DFT results

Ag2CuAsTe4 [I-42m]; r2SCAN+rVV10; density 6.13 g cm⁻³; energy above the lowest-energy combination of other phases 84 meV per atom; cohesive energy per atom 2.91 eV per atom; N(E_F) 0.43 per eV per atom
antiperovskite Sc3AlN; DFT-r2SCAN; density 3.42 g cm⁻³; energy above the lowest-energy combination of other phases -80 meV per atom; cohesive energy per atom 5.28 eV per atom; N(E_F) 0.48 per eV per atom
PuSb [P4/mmm]; DFT-r2SCAN; density 10.98 g cm⁻³; energy above the lowest-energy combination of other phases 91 meV per atom; cohesive energy per atom 3.83 eV per atom; N(E_F) 1.14 per eV per atom; vs lab value: PuSb (fcc, Fm-3m): density 9.86 g/cm³
CsCuSe2 [P21/c]; DFT-r2SCAN; density 4.35 g cm⁻³; energy above the lowest-energy combination of other phases 70 meV per atom; cohesive energy per atom 3.07 eV per atom
K4MnO4 [P-1]; DFT-r2SCAN; density 2.80 g cm⁻³; energy above the lowest-energy combination of other phases -13 meV per atom; cohesive energy per atom 3.72 eV per atom
Li2Ni5O9 [P1]; DFT-r2SCAN; density 5.00 g cm⁻³; energy above the lowest-energy combination of other phases 40 meV per atom; cohesive energy per atom 4.53 eV per atom
Mo3Se4 [R-3]; DFT-r2SCAN; density 6.46 g cm⁻³; energy above the lowest-energy combination of other phases 38 meV per atom; cohesive energy per atom 4.46 eV per atom; N(E_F) 0.51 per eV per atom; vs lab value: density 6.81 g/cm³ (rhombohedral Chevrel phase)
Al2BiP [I-42d]; DFT-r2SCAN; density 4.78 g cm⁻³; energy above the lowest-energy combination of other phases 59 meV per atom; cohesive energy per atom 3.53 eV per atom
arsenopyrite-type RuSbTe; r2SCAN+rVV10; density 8.80 g cm⁻³; energy above the lowest-energy combination of other phases 16 meV per atom; cohesive energy per atom 4.37 eV per atom; vs lab value: density 8.87 g/cm³ (arsenopyrite type, 298 K, X-ray density)
La(CN2)F [Cmcm]; rev-vdW-DF2; density 4.99 g cm⁻³; energy above the lowest-energy combination of other phases -25 meV per atom
ZnAl8 [I4/mmm]; DFT-r2SCAN; density 3.30 g cm⁻³; energy above the lowest-energy combination of other phases 18 meV per atom; cohesive energy per atom 3.35 eV per atom; N(E_F) 0.32 per eV per atom
Ba5Zn6 [Cmmm]; r2SCAN+rVV10; density 5.04 g cm⁻³; energy above the lowest-energy combination of other phases 34 meV per atom; cohesive energy per atom 2.09 eV per atom; N(E_F) 0.90 per eV per atom
Cs2AgInCl6 double perovskite [Fm-3m]; DFT-r2SCAN; density 4.00 g cm⁻³; energy above the lowest-energy combination of other phases -17 meV per atom; cohesive energy per atom 3.13 eV per atom
In2Ti2O7 [Fd-3m]; r2SCAN+U; density 5.89 g cm⁻³
TaRu3 [P-6m2]; DFT-r2SCAN; density 13.73 g cm⁻³; energy above the lowest-energy combination of other phases 311 meV per atom; cohesive energy per atom 6.67 eV per atom; N(E_F) 0.95 per eV per atom
Ca6ZnMnO8 [P4/mmm]; r2SCAN+U; density 3.92 g cm⁻³; energy above the lowest-energy combination of other phases 66 meV per atom